Simulation summary

RPBE predicts that Co3PdB2 in Fmm2 (-3% uniaxial strain along [001]) has a N(E) within ~0.2 eV of EF of 1.096 states/eV per atom, a near-EF spin polarization of -58.04 % and a largest atomic spin magnetic moment of 1.082 Bohr magnetons.

RPBE predicts that K2NiF4-type Sr2MoO4 has a N(E) within ~0.2 eV of EF of 0.349 states/eV per atom.

rev-vdW-DF2 gives ordered CuGe0.5Sn0.5O2 in P4mm a N(E) within ~0.2 eV of EF of 0.295 states/eV per atom.

GGA-PBE predicts that ZnB2CSi in Pmn2_1 (+2.4% uniaxial strain along [100]) has a N(E) within ~0.2 eV of EF of 0.109 states/eV per atom.